Calculated properties

formula  system  functional  remark  result
Mo(110)-(2×1)-O (0.5 ML, threefold hollow sites)  reaction Ru(tmm)(CO)3 → RuC6H6O2* + CO* (Ru(tmm)(CO)3 = tricarbonyl(trimethylenemethane)ruthenium), surface cell area 1.12 nm²  rev-vdW-DF2//r2SCAN+rVV10  r2SCAN+rVV10 missed its lab check on barriers; a lower, reacted state exists  activation barrier relative to the adsorbed state 0.47 eV
amorphous MoO3 with 4.1 OH per nm² (a model of molybdenum's native oxide)  reaction O-[C4H12NSi]* + MoO2Cl2 → O-MoOCl2(O[C4H12NSi])* at a full inhibitor layer of bis(dimethylamino)dimethylsilane (bound by SiMe2(NMe2)2 + H* → SiC4H12N* + C2H7N; 2.0 per nm²), 1.46 nm² cell, gas at 10 Pa  transition-state theory on rev-vdW-DF2//r2SCAN+rVV10  not checked against measurements; one patch of a glass that a learned potential made; the product can fall back, so it assumes a further step that takes 1 s; with estimated vibrations  base-10 logarithm of the per-site net rate in s⁻¹ at 250 °C, assuming no competing reactions -10.9; base-10 logarithm of the per-site net rate in s⁻¹ at 400 °C, assuming no competing reactions -11.1; base-10 logarithm of the per-site net rate in s⁻¹ at 550 °C, assuming no competing reactions -11.6
Cu$_{2}$O(100) with a bridging OH density of 5.6 nm⁻², as a model of the native oxide on Cu  reaction C2H5O* + H2O → EtOH + OH* at a full inhibitor layer of ethanol (bound by EtOH + OH* → C2H5O* + H2O; 5.6 per nm²), surface cell area 1.43 nm²  r2SCAN+rVV10  -  ΔE$_{ZPE}$ of the transition state with respect to the isolated reactants 0.06 eV
clean Ru(0001) surface  reaction RuO4 → RuO3* + O* at a full inhibitor layer of (dimethylamino)dimethyl(octyl)silane (bound by SiMe2(nOct)(NMe2) → SiC12H28N* + ½ H2; 1.9 per nm²), in-plane cell area 1.57 nm², pressure of the gas 10 Pa  transition-state theory on rev-vdW-DF2//r2SCAN+rVV10  not checked against measurements; an unconfirmed saddle; its electronic state is in doubt; the adsorbed precursor is ionized, so this holds only at about one per cell; with estimated vibrations  base-10 logarithm of the per-site net rate in s⁻¹ at 150 °C, assuming no competing reactions 4.3; base-10 logarithm of the per-site net rate in s⁻¹ at 250 °C, assuming no competing reactions 4.3; base-10 logarithm of the per-site net rate in s⁻¹ at 350 °C, assuming no competing reactions 4.2
bare TiC(100)  reaction [C4H9S]* + Ru(EtCp)2 → EtCp* + [C4H9S]Ru(EtCp) (Ru(EtCp)2 = bis(ethylcyclopentadienyl)ruthenium) at a full inhibitor layer of butanethiol (bound by BuSH → C4H9S* + H*; 2.5 per nm²), less one molecule per cell,, 1.21 nm² cell  optB88-vdW//r2SCAN+rVV10  not checked against measurements  ΔE$_{rxn}$ (separated reactants → separated products) 1.94 eV
model ruthenium native oxide, disordered RuO$_{2}$ on Ru(0001), OH density 3.8 per nm²  reaction HfCp2Cl2 → Hf(C5H5)Cl2* + C5H5* (with further changes of bonds; HfCp2Cl2 = dichlorobis(cyclopentadienyl)hafnium), in-plane cell area 1.57 nm², pressure of the gas 10 Pa  transition-state theory on r2SCAN+rVV10  this method missed its lab check on sticking probabilities; a lower path may exist; includes a rearrangement of the surface; one patch of a glass that a learned potential made; other bonds change too; the product can fall back, so it assumes a further step that takes 1 s; with estimated vibrations  base-10 logarithm of the per-site net rate in s⁻¹ at 150 °C, assuming no competing reactions 2.7; base-10 logarithm of the per-site net rate in s⁻¹ at 250 °C, assuming no competing reactions 2.8; base-10 logarithm of the per-site net rate in s⁻¹ at 350 °C, assuming no competing reactions 0.2; base-10 logarithm of the per-site net rate in s⁻¹ at 450 °C, assuming no competing reactions -1.9
amorphous Si$_{3}$N$_{4}$ film surface with NH$_{2}$ and NH site densities of 4.3 and 4.3 nm⁻², respectively  reaction N-H* + Ru(tmm)(CO)3 → N-Ru(CO)3(tmm·H)* (Ru(tmm)(CO)3 = tricarbonyl(trimethylenemethane)ruthenium) at a full inhibitor layer of 1,2-ethanedithiol (bound by ethanedithiol + NH2* → C2H5S2* + NH3; 3.4 per nm²), surface cell area 1.16 nm²  r2SCAN+rVV10  not checked against measurements; from a constrained structure, not a true saddle; its edge-sharing tetrahedra may be unusually reactive; one patch of a glass that a learned potential made; the reference layer relaxed to a lower form; the slab has a lower form; the true top may be higher  apparent barrier (transition state vs. separated reactants) 1.84 eV; ΔE‡ shift of the TS level by the inhibitor (inhibited − uninhibited, best site on each) 1.46 eV
wurtzite CoO(0001) with 5.7 bridging OH per nm² (a model of cobalt's native oxide)  reaction Mo(cht)(CO)3 → C10H7MoO3* + H* (by C-H scission, and then H2O leaves to the gas, taking the surface's OH with it; Mo(cht)(CO)3 = tricarbonyl(cycloheptatriene)molybdenum), 1.40 nm² cell, gas at 10 Pa  transition-state theory on HSE06-D3(BJ)//r2SCAN+rVV10  r2SCAN+rVV10 missed its lab check on sticking probabilities; a lower path may exist  common logarithm of the rate coefficient for the reverse process (per second) at 250 °C 7.7; lg of the reactive collision probability at the surface at 250 °C -8.0
a-Al$_{2}$O$_{3}$ (7.2 OH/nm²)  reaction O-[C4H11Si]* + MoO2Cl2 → O-MoOCl2(O[C4H11Si])* at a full inhibitor layer of butylsilane (bound by SiH3(nBu) + H* → SiC4H11* + H2; 2.7 per nm²), in-plane cell area 1.11 nm², pressure of the gas 10 Pa  transition-state theory on r2SCAN+rVV10  not checked against measurements; from a constrained structure, not a true saddle; one patch of a glass that a learned potential made; the slab has a lower form; with estimated vibrations  log10 of the frequency factor for reaction of the adsorbed molecule in s⁻¹ at 400 °C 13.2; log10[k(400 °C)/s⁻¹] for the adsorbed precursor state reacting 6.9
hydroxylated m-HfO$_{2}$(-111) (2.3 terminal OH/nm², 2.3 bridging OH/nm²)  reaction O-[C3H9Si]* + MoCl5 → O-MoCl4* + [C3H9Si]Cl at a full inhibitor layer of (dimethylamino)trimethylsilane (bound by SiMe3(NMe2) + H* → SiC3H9* + C2H7N; 3.1 per nm²), less one molecule per cell,, in-plane cell area 1.31 nm², pressure of the gas 10 Pa  transition-state theory on r2SCAN+rVV10  not checked against measurements; other bonds change too; the reference layer relaxed to a lower form; with estimated vibrations  base-10 logarithm of the per-site net rate in s⁻¹ at 250 °C, assuming no competing reactions 2.8; base-10 logarithm of the per-site net rate in s⁻¹ at 400 °C, assuming no competing reactions 1.7; base-10 logarithm of the per-site net rate in s⁻¹ at 550 °C, assuming no competing reactions 1.0
bare NiAl(110) slab  reaction Ru(EtCp)2 → Ru(EtCp)* + EtCp* (Ru(EtCp)2 = bis(ethylcyclopentadienyl)ruthenium), surface cell area 0.92 nm²  r2SCAN+rVV10  this method missed its lab check on barriers; a lower path may exist; crowded by its periodic images  activation barrier relative to the adsorbed state 1.98 eV; apparent barrier (transition state vs. separated reactants) 1.05 eV
amorphous SiO2 with 4.1 OH per nm², carrying the product of O-H* + Ru(acac)2(CO)2 → O-Ru(acac)(CO)2* + Hacac  reaction Ru(acac)(CO)2* + H2 → RuH(CO)2* + Hacac, 1.45 nm² cell  r2SCAN+rVV10  one patch of a glass that a learned potential made; the precursor's own reaction is doubtful; the slab has a lower form  d$_{TS}$(H–O) of the bond formed in the reaction 1.26 Å; d$_{TS}$(Ru–H) of the bond formed in the reaction 1.68 Å; interatomic H–H distance at the TS for a bond that breaks 1.11 Å; shorter of the two scissile ruthenium–oxygen bond distances at the transition state 2.13 Å; ruthenium–oxygen distance in the transition state for the longer of the two such bonds broken in the reaction 2.25 Å; lower bound on ν$_{imag}$ of the transition state 1135 cm^-1
clean Cu(111) surface  reaction Ru(dmpd)2 → Ru(dmpd)* + dmpd* (Ru(dmpd)2 = bis(2,4-dimethylpentadienyl)ruthenium), surface cell area 1.48 nm²  rev-vdW-DF2//r2SCAN+rVV10  not checked against measurements  ΔE$_{rxn}$ (separated reactants → adsorbed products) -0.62 eV
AlN(0001), with NH2 on three in four of the top Al atoms and NH3 on the rest, carrying the product of Mo(cht)(CO)3 → Mo(cht)(CO)2* + CO  reaction Mo(cht)(CO)2* + H2 → Mo(cht)(CO)2(H2) (which leaves the surface), surface cell area 1.00 nm²  optB88-vdW//r2SCAN+rVV10  not checked against measurements; the polar slab has an unscreened field  ΔE$_{rxn}$ (separated reactants → separated products) 0.65 eV
bare TiN(100) slab  reaction [C4H11Si]* + Ru(tmm)(CO)3 → [C4H11Si]Ru(tmm)(CO)2* + CO (Ru(tmm)(CO)3 = tricarbonyl(trimethylenemethane)ruthenium) at a full inhibitor layer of butylsilane (bound by SiH3(nBu) → SiC4H11* + ½ H2; 5.6 per nm²), surface cell area 1.78 nm²  optB88-vdW//r2SCAN+rVV10  not checked against measurements; from a constrained structure, not a true saddle; its electronic state is in doubt; other bonds change too  activation barrier relative to the adsorbed state 6.87 eV
clean W(110) surface  reaction [C4H9S]* + Si2Cl6 → Cl* + [C4H9S]Si(SiCl3)Cl2 at a full inhibitor layer of butanethiol (bound by BuSH → C4H9S* + ½ H2; 6.1 per nm²), in-plane cell area 1.48 nm², pressure of the gas 10 Pa  transition-state theory on r2SCAN+rVV10  not checked against measurements; an inhibitor lifts off the surface, over an unknown barrier; from a constrained structure, not a true saddle; with estimated vibrations  log10 of the frequency factor for reaction of the adsorbed molecule in s⁻¹ at 400 °C 12.4; log10[k(400 °C)/s⁻¹] for the adsorbed precursor state reacting -13.8